{"compound": "amorphous InGaZnO4 with a low mass density of 5.24 g cm⁻³", "system": "O atom (bonded to 2 In and 2 Zn; to 2 In and 1 Zn without the defect; 3.52 Å from the defect) at an O vacancy (charge +2; the missing O was bonded to 3 In and 1 Zn; nearest metals In at 2.4 Å, In at 2.6 Å, Zn at 2.8 Å, In at 3.2 Å and Zn at 3.3 Å)", "method": "HSE06 on r2SCAN geometries", "remark": "such values missed their lab check; a learned potential made the glass; includes a lasting rearrangement of the glass", "quadrupole coupling C_Q of ¹⁷O [MHz]": 2.16}